Simulation summary

[r2SCAN+SOC] orthorhombic SnCu₂BaSe₄ in Ama2, orthorhombic (remark: The undoped crystal's own electrons and holes change the coefficient by 10 μV/K or more up to 10¹⁹ per cm³ at 900 K, and the second set's often at heavier doping and lower temperature too. Those values, of which some even have their sign reversed, hang on the gap, and on giving electrons and holes the same relaxation time. r2SCAN usually makes a gap too narrow. HSE06 gives these bands a gap of 1.50 eV): undoped conductivity over relaxation time (600 K) = 0.0030 ×10¹⁸ per Ω m s, undoped conductivity over relaxation time (900 K) = 0.068 ×10¹⁸ per Ω m s
[r2SCAN+SOC] triclinic Ba₄Si₂Te₅Se₃ in P1, triclinic: undoped conductivity over relaxation time (900 K) = 0.00022 ×10¹⁸ per Ω m s
[HSE06+SOC] orthorhombic Pt₃MgO₆ in Cmmm, orthorhombic: undoped conductivity over relaxation time (a, 600 K) = 3e-05 ×10¹⁸ per Ω m s, undoped conductivity over relaxation time (a, 900 K) = 0.0023 ×10¹⁸ per Ω m s, undoped conductivity over relaxation time (b, 600 K) = 5.8e-05 ×10¹⁸ per Ω m s, undoped conductivity over relaxation time (b, 900 K) = 0.0037 ×10¹⁸ per Ω m s, undoped conductivity over relaxation time (c, 600 K) = 0.00063 ×10¹⁸ per Ω m s, undoped conductivity over relaxation time (c, 900 K) = 0.053 ×10¹⁸ per Ω m s
[r2SCAN+SOC] monoclinic Bi₂Rh₃S₂ in C2/m, monoclinic (remark: The undoped crystal's own electrons and holes change the coefficient by 10 μV/K or more up to 10²¹ per cm³ at 300 K, up to 10²¹ at 600 K and up to 10²¹ at 900 K, and the second set's often at heavier doping and lower temperature too. Those values, of which some even have their sign reversed, hang on the overlap, and on giving electrons and holes the same relaxation time. r2SCAN can close a real gap): undoped conductivity over relaxation time (300 K) = 82 ×10¹⁸ per Ω m s, undoped conductivity over relaxation time (600 K) = 81 ×10¹⁸ per Ω m s, undoped conductivity over relaxation time (900 K) = 79 ×10¹⁸ per Ω m s